DFT results

With optB88-vdW//r2SCAN+rVV10, we obtain for butanal adsorbed on Ru(0001) (clean surface) (slab cell with a surface area of 1.01 nm²) (remark: not checked against measurements) a molecular adsorption energy (negative if bound) of -1.28 eV.